compound  symmetry  system  theory  remark  result
Hf2PdAg intermetallic  P4/mmm, #123  -  LDA+U+SOC  doubtful  N(E) within ~0.2 eV of EF 1.021 states/eV per atom
calcium magnesium rubidium iodide (CaMgRb2I6)  Pm, #6  -  MVS  -  calculated VBM–CBM gap 3.98 eV
Ta2Au  Fmmm  on the lattice of Ta2Pd  HSE  -  calculated VBM–CBM gap 0.00 eV
Pb4CdTeSe4  I4/m, #87  -  GGA-PBEsol  -  mean atomic volume 28.2 Å³ per atom